Relaxed structures from a DFT study of these cases:
- C on Ga's site with added H near the interface of SiO2 on the polar faces of GaN
- C on Ga's site near the interface of SiO2 on the polar faces of GaN

They can include metastable forms and reference structures, such as a clean host or a free molecule. Learned potentials proposed many of the starting structures, and made any amorphous part.

A periodic cell (CGa78H6N75O73Si33, charge -2, net moment 1 μB), relaxed in r2SCAN:
266
Lattice="11.4786 0 0 -0.4415 11.4701 0 0.483 -0.349 25.1699" pbc="T T T"
N 2.283 8.884 0.416
N 8.446 7.234 0.509
N 4.585 11.154 0.588
N 9.368 4.214 0.696
N 6.241 4.912 0.734
N 3.212 5.768 0.707
N 0.102 6.512 0.713
N 5.401 8.047 0.676
N 1.874 0.499 0.829
N 1.002 3.503 0.845
N 10.691 9.597 0.818
N 7.71 10.388 0.826
N 10.303 1.216 0.9
N 7.187 1.958 0.888
N 4.104 2.764 0.953
Ga 4.057 9.386 1.207
Ga 3.706 0.924 1.343
Ga 8.004 5.464 1.282
Ga 1.868 7.094 1.265
Ga 10.241 7.769 1.267
Ga 7.189 8.584 1.331
Ga 1.01 10.128 1.314
Ga 6.751 0.146 1.391
Ga 8.967 2.462 1.445
Ga 2.756 4.034 1.446
Ga 11.111 4.77 1.371
Ga 4.99 6.235 1.369
Ga 0.552 1.738 1.504
Ga 5.874 3.221 1.532
Ga 9.437 10.919 1.505
N 1.894 7.075 3.233
N 10.238 7.805 3.245
N 4.076 9.358 3.186
N 6.755 0.15 3.338
N 3.667 0.932 3.304
N 11.141 4.753 3.318
N 8.055 5.524 3.263
N 4.989 6.288 3.299
N 7.185 8.566 3.271
N 1.002 10.11 3.258
N 0.574 1.713 3.413
N 8.949 2.465 3.384
N 5.872 3.226 3.437
N 2.767 4.021 3.37
N 9.399 10.873 3.419
Ga 0.117 6.555 3.912
Ga 5.396 8.093 3.907
Ga 2.332 8.854 3.916
Ga 4.533 11.122 3.949
Ga 1.907 0.411 3.97
Ga 10.283 1.195 4.042
Ga 7.191 1.928 4.028
Ga 4.084 2.711 4.008
Ga 1.001 3.507 4.01
Ga 9.373 4.263 3.981
Ga 6.311 5.034 4.006
Ga 3.225 5.816 3.964
Ga 8.495 7.29 3.96
Ga 10.732 9.574 3.96
Ga 7.622 10.334 4.005
N 5.397 8.111 5.846
N 2.323 8.864 5.838
N 1.895 0.414 5.901
N 4.094 2.729 5.938
N 1.02 3.496 5.929
N 9.382 4.251 5.919
N 3.273 5.824 5.909
N 0.131 6.551 5.866
N 8.488 7.295 5.922
N 10.733 9.583 5.896
N 4.541 11.147 5.872
N 10.287 1.172 5.971
N 7.188 1.938 5.953
N 6.309 5.047 5.953
N 7.616 10.31 5.963
Ga 11.161 4.761 6.54
Ga 1.918 7.092 6.506
Ga 10.269 7.816 6.544
Ga 6.731 0.145 6.586
Ga 3.652 0.924 6.574
Ga 0.599 1.696 6.585
Ga 8.955 2.454 6.581
Ga 5.87 3.243 6.573
Ga 2.787 4.044 6.554
Ga 8.077 5.512 6.627
Ga 5.032 6.379 6.6
Ga 7.118 8.528 6.603
Ga 4.073 9.38 6.584
Ga 1.013 10.112 6.588
Ga 9.4 10.832 6.584
N 1.962 7.098 8.415
N 4.033 9.433 8.43
N 6.744 0.132 8.517
N 3.636 0.973 8.494
N 0.608 1.711 8.516
N 8.956 2.427 8.499
N 5.885 3.25 8.509
N 2.822 4.12 8.47
N 11.172 4.747 8.46
N 10.266 7.805 8.482
N 0.974 10.134 8.527
N 9.371 10.782 8.519
N 8.103 5.465 8.581
N 5.244 6.51 8.61
N 7.009 8.335 8.609
Ga 0.207 6.549 9.014
Ga 10.302 1.153 9.118
Ga 4.076 2.763 9.07
Ga 1.907 0.425 9.236
Ga 7.188 1.923 9.169
Ga 1.049 3.519 9.154
Ga 9.443 4.178 9.177
Ga 3.297 5.908 9.175
Ga 2.399 8.88 9.152
Ga 10.748 9.559 9.218
Ga 7.585 10.304 9.189
Ga 4.498 11.09 9.152
Ga 6.356 4.953 9.304
Ga 8.583 7.219 9.25
C 5.959 7.585 9.315
N 5.897 7.657 10.624
N 4.028 2.791 10.945
N 0.258 6.536 10.874
N 10.334 1.159 10.999
N 2.377 8.841 11.049
N 7.178 1.931 11.103
N 1.009 3.536 11.088
N 9.42 4.16 11.111
N 3.291 5.827 11.059
N 7.715 10.35 11.09
N 4.523 11.165 11.076
N 1.935 0.425 11.247
N 8.595 7.236 11.211
N 10.796 9.487 11.203
N 6.274 4.912 11.287
Ga 11.182 4.843 11.608
Ga 6.744 0.125 11.693
Ga 3.748 1.038 11.664
Ga 8.985 2.348 11.747
Ga 5.759 3.079 11.745
Ga 2.773 4.059 11.749
Ga 10.416 7.626 11.666
Ga 9.527 10.865 11.723
Ga 8.081 5.411 11.794
Ga 1.954 7.083 11.751
Ga 7.274 8.604 11.797
Ga 0.554 1.729 11.88
Ga 4.959 6.308 11.882
Ga 4.173 9.296 11.901
Ga 1.115 10.05 11.857
O 10.724 5.956 13.107
O 4.899 2.024 13.197
H 2.797 4.036 13.275
H 1.765 6.867 13.252
O 6.636 -0.151 13.449
O 10.166 11.277 13.396
O 8.888 1.852 13.495
O 8.232 5.266 13.585
O 7.387 8.922 13.612
O 1.406 9.653 13.621
O 4.814 6.347 13.74
Si 9.667 5.498 14.256
Si 9.675 0.727 14.353
Si 6.957 10.287 14.406
Si 4.963 2.356 14.794
O 6.071 3.562 14.893
Si 2.304 9.42 14.915
O 10.12 4.149 15.004
O 3.14 8.03 14.985
O 3.377 10.646 15.004
Si 3.936 6.626 15.073
O 8.233 11.101 15.053
O 3.516 2.851 15.325
O 2.827 5.424 15.291
O 9.663 6.742 15.308
O 10.55 1.537 15.481
O 5.899 10.049 15.637
O 5.404 1.115 15.731
O 0.974 3.401 15.677
Si 10.885 3.062 15.913
Si 2.481 3.957 15.885
Si 4.635 11.006 15.955
O 7.393 5.744 16.06
Si 6.789 4.221 16.18
O 1.411 9.466 16.264
Si 8.532 6.864 16.436
O 4.807 6.688 16.5
O 8.141 8.433 16.637
O 7.901 3.189 16.728
O 10.402 9.876 16.89
O 5.637 4.353 17.324
O 10.362 3.222 17.475
O 2.613 4.064 17.48
Si 0.412 9.571 17.488
Si 8.912 9.6 17.473
O 4.199 10.763 17.502
O 7.946 10.874 17.728
Si 5.272 5.858 17.829
O 9.122 6.424 17.883
Si 8.835 3.109 18.053
O 0.439 8.172 18.338
O 0.882 10.784 18.487
O 6.597 6.348 18.692
O 8.565 1.739 18.861
Si 2.719 4.832 18.871
O 4.052 5.761 18.89
Si 4.815 -0.19 19.015
Si 7.932 0.263 19.032
O 9.263 9.123 18.999
O 8.384 4.292 19.087
O 1.436 5.787 19.134
Si 8.137 5.9 19.058
O 6.343 0.292 19.21
O 3.909 1.141 19.244
Si 0.959 7.267 19.576
O 2.82 3.633 19.939
Si 1.134 -0.177 20.021
O 3.961 10.046 20.013
O 2.248 7.996 20.228
O 1.591 1.356 20.294
Si 3.063 2.077 20.267
Si 9.369 10.044 20.331
O 8.074 11.007 20.372
O 10.622 11.066 20.401
O 8.592 6.55 20.465
O 11.225 7.061 20.658
Si 2.812 9.345 20.925
O 1.584 10.394 21.024
Si 9.76 7.313 21.29
O 9.486 8.903 21.457
O 3.931 2.18 21.628
O 5.32 0.042 22.331
O 3.209 8.923 22.45
Si 4.812 1.491 22.779
O 9.651 6.744 22.831
O 5.721 8.981 23.392
O 6.038 2.256 23.526
O 4.903 4.48 23.502
O 11.057 4.601 23.535
O 2.316 5.082 23.548
O 1.085 7.679 23.507
O 9.771 2.246 23.61
O 8.351 4.418 23.617
O 6.97 6.586 23.647
O 1.105 1.216 23.71
O 7.782 -0.229 23.777
O 4.279 6.926 23.785
Si 2.262 8.726 23.773
O 8.323 8.657 23.812
O 1.638 10.236 23.847
Ga 5.593 10.723 23.779
O 9.905 10.675 23.8
O 3.679 1.08 23.933
Ga 0.743 5.924 23.929
Si 8.523 7.073 23.943
Si 9.781 3.785 24.045
Ga 6.592 4.017 23.962
Ga 10.846 0.912 24.105
Si 3.767 5.406 24.086
Si 5.731 7.583 24.08
Si 2.298 0.313 24.246
Si 8.44 10.192 24.23
H 7.645 1.577 25.033
H 1.496 3.104 24.992
H 11.11 9.364 24.971
H 4.662 2.446 25.109

A periodic cell (CGa78H6N75O73Si33, charge +2, net moment 1 μB), relaxed in HSE06:
266
Lattice="11.4786 0 0 -0.4415 11.4701 0 0.483 -0.349 25.1699" pbc="T T T"
N 2.296 8.86 0.441
N 8.459 7.212 0.511
N 4.592 11.13 0.609
N 9.377 4.194 0.716
N 3.215 5.744 0.719
N 0.113 6.491 0.724
N 5.409 8.021 0.692
N 6.245 4.888 0.751
N 10.704 9.574 0.838
N 1.884 0.47 0.862
N 10.309 1.2 0.92
N 7.192 1.939 0.914
N 1.004 3.479 0.863
N 7.72 10.367 0.86
N 4.105 2.736 0.977
Ga 8.008 5.443 1.25
Ga 1.874 7.074 1.248
Ga 10.25 7.745 1.243
Ga 4.064 9.365 1.183
Ga 3.714 0.896 1.337
Ga 4.99 6.206 1.345
Ga 7.203 8.559 1.295
Ga 1.023 10.1 1.307
Ga 6.755 0.125 1.373
Ga 8.974 2.442 1.436
Ga 2.756 4.007 1.431
Ga 11.118 4.751 1.357
Ga 0.558 1.714 1.499
Ga 5.873 3.197 1.524
Ga 9.454 10.903 1.492
N 4.074 9.337 3.204
N 3.67 0.904 3.338
N 11.139 4.734 3.329
N 8.051 5.506 3.261
N 4.973 6.259 3.301
N 1.886 7.056 3.253
N 10.242 7.787 3.25
N 7.19 8.55 3.265
N 1.011 10.081 3.285
N 6.745 0.135 3.353
N 0.575 1.688 3.431
N 8.944 2.447 3.401
N 5.858 3.204 3.449
N 2.758 3.988 3.378
N 9.412 10.856 3.429
Ga 5.403 8.064 3.816
Ga 3.201 5.78 3.92
Ga 0.106 6.532 3.89
Ga 8.499 7.27 3.909
Ga 2.334 8.825 3.899
Ga 10.735 9.55 3.939
Ga 7.63 10.33 3.942
Ga 4.536 11.096 3.927
Ga 1.903 0.387 3.955
Ga 10.282 1.181 4.02
Ga 7.184 1.917 4.002
Ga 4.074 2.689 3.995
Ga 0.991 3.483 3.992
Ga 9.368 4.25 3.952
Ga 6.308 5.008 3.953
N 5.412 8.063 5.796
N 1.891 0.383 5.922
N 0.994 3.471 5.936
N 9.358 4.256 5.915
N 6.286 5.028 5.933
N 3.22 5.777 5.899
N 0.104 6.533 5.882
N 8.48 7.289 5.907
N 2.345 8.83 5.895
N 10.742 9.561 5.909
N 7.62 10.326 5.935
N 4.542 11.09 5.928
N 10.276 1.165 5.983
N 7.159 1.935 5.952
N 4.07 2.696 5.963
Ga 4.974 6.316 6.444
Ga 7.145 8.55 6.445
Ga 4.116 9.304 6.437
Ga 6.749 0.151 6.548
Ga 3.643 0.892 6.548
Ga 8.932 2.461 6.527
Ga 5.843 3.238 6.547
Ga 2.747 4 6.548
Ga 11.137 4.735 6.519
Ga 1.878 7.041 6.481
Ga 10.248 7.802 6.531
Ga 9.407 10.819 6.537
Ga 0.591 1.676 6.557
Ga 8.046 5.513 6.577
Ga 1.011 10.088 6.566
N 1.892 7.041 8.414
N 6.763 0.17 8.511
N 3.678 0.84 8.509
N 0.616 1.66 8.523
N 8.914 2.459 8.46
N 5.826 3.324 8.507
N 2.759 4.056 8.497
N 11.134 4.715 8.467
N 8.019 5.515 8.547
N 10.164 7.808 8.496
N 9.382 10.761 8.499
N 5.081 6.703 8.555
C 5.425 8.061 8.627
N 6.776 8.455 8.564
N 4.412 9.042 8.555
N 1.062 10.058 8.551
Ga 10.255 1.161 8.999
Ga 0.103 6.523 8.991
Ga 7.154 1.998 9.126
Ga 4.058 2.723 9.056
Ga 9.372 4.22 9.124
Ga 2.369 8.735 9.14
Ga 4.607 11.09 9.136
Ga 1.919 0.382 9.23
Ga 0.982 3.47 9.181
Ga 3.204 5.849 9.176
Ga 8.409 7.269 9.213
Ga 10.744 9.529 9.21
Ga 7.596 10.348 9.177
Ga 6.276 5.081 9.26
N 10.227 1.181 10.871
N 3.982 2.75 10.933
N 0.22 6.529 10.851
N 7.117 1.956 11.068
N 9.348 4.217 11.057
N 3.256 5.783 11.08
N 2.403 8.799 11.059
N 7.726 10.343 11.104
N 4.539 11.127 11.092
N 0.894 3.435 11.202
N 6.2 4.975 11.248
N 8.478 7.288 11.165
N 10.79 9.482 11.24
N 1.931 0.405 11.275
Ga 8.923 2.421 11.648
Ga 11.097 4.851 11.606
Ga 4.1 9.368 11.594
Ga 6.804 0.163 11.711
Ga 3.747 1.048 11.738
Ga 0.427 1.57 11.695
Ga 5.711 3.112 11.72
Ga 10.341 7.591 11.67
Ga 9.54 10.913 11.668
Ga 2.713 3.997 11.768
Ga 8.015 5.452 11.778
Ga 1.894 7.001 11.767
N 5.47 8.068 11.78
Ga 1.093 10.036 11.904
Ga 7.34 8.641 12
Ga 4.888 6.191 12.079
O 10.598 6.08 13.031
O 10.949 0.338 13.159
O 4.883 2.043 13.189
H 2.779 4.01 13.296
H 1.7 6.925 13.28
O 8.94 2.001 13.399
O 6.198 11.227 13.422
O 8.179 5.33 13.555
O 1.564 9.75 13.613
O 7.55 8.973 13.762
O 4.795 6.282 13.883
Si 9.831 0.962 14.245
Si 9.598 5.598 14.251
Si 7.104 10.381 14.45
Si 4.953 2.43 14.809
O 8.493 11.191 14.767
O 6.065 3.625 14.871
O 10.164 4.262 14.924
O 3.175 8.057 14.905
Si 2.404 9.478 14.954
O 3.568 10.615 14.978
Si 3.913 6.651 15.197
O 3.5 2.93 15.296
O 9.617 6.829 15.288
O 10.61 1.711 15.43
O 2.782 5.49 15.373
O 5.415 1.194 15.72
O 0.982 3.513 15.699
O 6.116 10.261 15.731
Si 10.896 3.228 15.933
Si 2.491 4.013 15.964
O 7.37 5.83 16.027
Si 4.74 11.082 16.002
Si 6.773 4.307 16.172
O 1.504 9.553 16.27
Si 8.512 6.93 16.459
O 4.768 6.783 16.594
O 7.898 3.289 16.708
O 8.179 8.503 16.682
O 10.49 9.843 16.859
O 5.613 4.435 17.294
O 10.338 3.357 17.456
O 2.653 4.065 17.542
Si 0.486 9.573 17.505
Si 9.02 9.627 17.512
O 4.236 10.82 17.506
O 8.113 10.95 17.697
Si 5.269 5.91 17.894
O 9.112 6.44 17.873
Si 8.816 3.189 18.051
O 0.542 8.15 18.293
O 0.903 10.779 18.518
O 6.607 6.399 18.706
O 8.584 1.8 18.817
Si 2.745 4.837 18.943
Si 4.887 -0.182 19.046
Si 8.018 0.302 19.003
O 4.069 5.777 18.954
O 9.383 9.176 19.027
O 8.359 4.338 19.104
Si 8.141 5.944 19.076
O 6.43 0.261 19.159
O 1.458 5.783 19.189
O 4.006 1.151 19.314
Si 1 7.282 19.586
O 2.878 3.637 19.99
O 4.035 10.032 20.011
Si 1.194 -0.162 20.051
O 2.282 8.018 20.235
O 1.645 1.372 20.285
Si 3.116 2.081 20.307
O 8.158 11.07 20.348
Si 9.436 10.091 20.369
O 8.613 6.603 20.463
O 10.7 11.082 20.485
O 11.242 7.132 20.646
Si 2.872 9.353 20.928
O 1.678 10.432 21.037
Si 9.781 7.358 21.291
O 9.479 8.939 21.487
O 3.931 2.188 21.698
O 5.359 0.057 22.336
O 3.237 8.924 22.463
Si 4.825 1.482 22.815
O 9.667 6.756 22.823
O 5.726 8.966 23.424
O 4.931 4.494 23.508
O 1.119 7.65 23.529
O 6.029 2.248 23.596
O 9.77 2.231 23.645
O 11.065 4.587 23.563
O 2.33 5.046 23.569
O 8.368 4.429 23.66
O 6.976 6.567 23.657
O 7.795 -0.241 23.835
O 1.124 1.196 23.763
O 4.274 6.921 23.816
Si 2.287 8.703 23.769
Ga 5.612 10.709 23.763
Ga 0.764 5.899 23.916
Si 8.532 7.048 23.93
O 8.314 8.635 23.855
O 1.645 10.201 23.888
O 9.918 10.65 23.857
O 3.709 1.019 23.974
Ga 6.607 4.007 23.953
Ga 10.856 0.896 24.1
Si 9.793 3.771 24.055
Si 3.778 5.391 24.083
Si 5.739 7.561 24.083
Si 2.314 0.278 24.267
Si 8.45 10.169 24.255
H 1.496 3.071 25.01
H 11.129 9.35 24.993
H 7.647 1.56 25.058
H 4.676 2.408 25.132

A periodic cell (CGa78H6N75O73Si33, charge +1), relaxed in HSE06:
266
Lattice="11.4786 0 0 -0.4415 11.4701 0 0.483 -0.349 25.1699" pbc="T T T"
N 2.295 8.861 0.439
N 8.457 7.214 0.509
N 4.592 11.131 0.609
N 9.375 4.195 0.713
N 6.244 4.889 0.747
N 3.213 5.744 0.717
N 0.112 6.492 0.723
N 5.407 8.022 0.69
N 10.703 9.576 0.836
N 1.883 0.471 0.86
N 10.308 1.202 0.918
N 7.191 1.94 0.912
N 1.003 3.48 0.861
N 7.719 10.369 0.855
N 4.103 2.736 0.975
Ga 10.249 7.747 1.248
Ga 4.063 9.365 1.19
Ga 3.713 0.897 1.343
Ga 8.007 5.445 1.254
Ga 4.989 6.207 1.348
Ga 1.873 7.075 1.253
Ga 7.201 8.561 1.299
Ga 1.022 10.101 1.312
Ga 6.754 0.127 1.38
Ga 8.972 2.444 1.439
Ga 2.755 4.008 1.435
Ga 11.117 4.753 1.362
Ga 0.557 1.715 1.502
Ga 5.872 3.199 1.526
Ga 9.452 10.904 1.495
N 10.239 7.789 3.248
N 4.072 9.338 3.2
N 3.668 0.906 3.336
N 11.137 4.735 3.327
N 8.048 5.509 3.259
N 4.971 6.26 3.296
N 1.884 7.057 3.251
N 7.189 8.552 3.26
N 1.009 10.082 3.284
N 6.744 0.136 3.352
N 0.573 1.69 3.429
N 8.942 2.45 3.399
N 5.856 3.206 3.446
N 2.756 3.99 3.376
N 9.409 10.858 3.426
Ga 5.401 8.065 3.824
Ga 3.201 5.782 3.929
Ga 0.104 6.534 3.897
Ga 8.496 7.273 3.917
Ga 2.333 8.827 3.907
Ga 10.733 9.552 3.945
Ga 4.533 11.096 3.936
Ga 1.902 0.389 3.961
Ga 10.28 1.182 4.026
Ga 7.181 1.919 4.007
Ga 4.072 2.691 4.001
Ga 0.989 3.485 3.998
Ga 9.365 4.253 3.958
Ga 6.305 5.011 3.962
Ga 7.627 10.33 3.951
N 5.41 8.065 5.786
N 1.888 0.386 5.92
N 0.991 3.473 5.935
N 9.354 4.259 5.914
N 6.283 5.032 5.931
N 3.22 5.78 5.897
N 0.101 6.536 5.88
N 8.476 7.293 5.904
N 2.344 8.832 5.891
N 10.739 9.563 5.906
N 7.616 10.327 5.932
N 4.538 11.091 5.923
N 10.273 1.167 5.98
N 7.156 1.938 5.95
N 4.068 2.698 5.961
Ga 8.929 2.464 6.535
Ga 11.135 4.738 6.526
Ga 4.973 6.324 6.466
Ga 1.878 7.044 6.489
Ga 10.243 7.805 6.539
Ga 7.137 8.551 6.466
Ga 4.118 9.302 6.457
Ga 9.403 10.82 6.545
Ga 6.745 0.152 6.555
Ga 3.642 0.893 6.555
Ga 0.588 1.678 6.567
Ga 5.84 3.242 6.557
Ga 2.745 4.004 6.556
Ga 8.041 5.518 6.587
Ga 1.009 10.088 6.572
N 1.889 7.044 8.413
N 6.758 0.173 8.506
N 3.674 0.843 8.508
N 0.611 1.661 8.524
N 8.911 2.461 8.461
N 5.823 3.329 8.507
N 2.756 4.059 8.497
N 11.131 4.718 8.467
N 8.015 5.519 8.546
N 5.076 6.703 8.535
N 10.16 7.811 8.495
N 6.775 8.457 8.539
N 4.407 9.047 8.523
N 1.058 10.061 8.546
N 9.378 10.763 8.496
C 5.422 8.064 8.632
Ga 10.249 1.16 9.009
Ga 0.1 6.528 8.999
Ga 7.149 2 9.135
Ga 4.055 2.728 9.065
Ga 9.367 4.225 9.132
Ga 4.604 11.088 9.147
Ga 1.917 0.382 9.238
Ga 0.98 3.472 9.191
Ga 3.204 5.854 9.194
Ga 8.399 7.274 9.231
Ga 2.368 8.738 9.15
Ga 10.741 9.532 9.218
Ga 7.589 10.346 9.186
Ga 6.27 5.092 9.28
N 10.221 1.175 10.878
N 3.979 2.749 10.938
N 0.216 6.533 10.854
N 7.113 1.96 11.071
N 9.348 4.218 11.058
N 3.256 5.78 11.088
N 2.41 8.807 11.055
N 7.721 10.343 11.098
N 4.535 11.117 11.087
N 0.891 3.434 11.199
N 8.483 7.288 11.171
N 10.795 9.487 11.238
N 1.929 0.404 11.274
N 6.201 4.976 11.251
Ga 4.182 9.287 11.542
Ga 11.098 4.853 11.604
N 5.487 8.049 11.57
Ga 6.794 0.153 11.697
Ga 3.755 1.034 11.727
Ga 0.423 1.565 11.696
Ga 8.917 2.421 11.652
Ga 5.707 3.128 11.723
Ga 10.332 7.599 11.668
Ga 9.525 10.898 11.675
Ga 2.719 4.009 11.776
Ga 8.009 5.46 11.778
Ga 1.905 7.011 11.762
Ga 1.115 10.026 11.903
Ga 7.234 8.616 11.977
Ga 4.923 6.304 12.058
O 10.611 6.068 13.04
O 10.945 0.339 13.164
O 4.878 2.052 13.191
H 2.725 3.978 13.305
H 1.687 6.933 13.273
O 6.681 -0.164 13.432
O 8.97 2.037 13.412
O 8.19 5.315 13.558
O 1.519 9.741 13.633
O 7.6 9.028 13.717
O 4.76 6.193 13.877
Si 9.838 0.975 14.251
Si 9.606 5.594 14.251
Si 7.124 10.404 14.427
Si 4.956 2.427 14.805
O 8.499 11.221 14.804
O 6.083 3.606 14.879
O 3.188 8.047 14.89
Si 2.404 9.459 14.94
O 10.166 4.273 14.962
O 3.556 10.608 14.976
Si 3.913 6.629 15.174
O 3.511 2.945 15.304
O 9.616 6.833 15.284
O 10.621 1.713 15.444
O 2.751 5.503 15.413
O 5.4 1.189 15.723
O 0.987 3.505 15.72
O 6.121 10.258 15.703
Si 10.9 3.227 15.948
Si 2.492 4.014 15.972
O 7.372 5.825 16.032
Si 4.743 11.07 15.981
Si 6.78 4.3 16.172
O 1.52 9.522 16.277
Si 8.514 6.928 16.453
O 4.77 6.772 16.581
O 7.907 3.289 16.721
O 8.179 8.499 16.687
O 10.497 9.835 16.862
O 5.622 4.428 17.299
O 10.345 3.348 17.478
Si 0.495 9.559 17.498
Si 9.024 9.624 17.507
O 4.256 10.804 17.497
O 2.66 4.042 17.554
O 8.119 10.949 17.703
Si 5.272 5.908 17.879
O 9.114 6.436 17.87
Si 8.821 3.188 18.062
O 0.538 8.141 18.301
O 0.915 10.766 18.513
O 6.607 6.398 18.704
O 8.581 1.8 18.831
Si 2.755 4.83 18.942
O 4.074 5.775 18.948
Si 4.893 -0.192 19.032
Si 8.021 0.299 19.006
O 9.384 9.172 19.024
O 8.363 4.339 19.115
Si 8.141 5.945 19.072
O 6.434 0.252 19.168
O 1.466 5.774 19.197
O 4.011 1.144 19.301
Si 1.003 7.272 19.588
Si 1.201 -0.167 20.04
O 2.892 3.636 19.999
O 4.034 10.028 20.006
O 2.281 8.013 20.24
O 1.653 1.368 20.272
Si 3.125 2.075 20.296
Si 9.442 10.088 20.363
O 8.164 11.066 20.352
O 8.612 6.608 20.459
O 10.706 11.082 20.474
O 11.245 7.117 20.65
Si 2.874 9.351 20.926
O 1.681 10.432 21.035
Si 9.783 7.354 21.288
O 9.495 8.938 21.484
O 3.939 2.174 21.688
O 5.358 0.047 22.343
O 3.238 8.924 22.463
Si 4.827 1.476 22.813
O 9.664 6.755 22.821
O 5.728 8.965 23.422
O 4.928 4.49 23.508
O 1.118 7.652 23.527
O 6.031 2.246 23.589
O 9.776 2.233 23.639
O 11.062 4.592 23.56
O 2.329 5.05 23.566
O 8.366 4.423 23.652
O 6.977 6.569 23.657
O 7.794 -0.24 23.828
O 1.123 1.196 23.759
O 4.276 6.919 23.813
O 8.317 8.639 23.847
Si 2.287 8.705 23.771
Ga 5.612 10.706 23.773
Ga 0.763 5.901 23.92
Si 8.532 7.052 23.931
O 1.646 10.204 23.883
O 9.917 10.654 23.852
O 3.707 1.024 23.97
Ga 6.605 4.005 23.955
Ga 10.856 0.898 24.103
Si 9.791 3.773 24.054
Si 3.777 5.391 24.085
Si 5.739 7.561 24.085
Si 2.314 0.28 24.267
Si 8.45 10.172 24.253
H 1.494 3.073 25.009
H 11.128 9.352 24.991
H 7.646 1.559 25.057
H 4.671 2.407 25.13
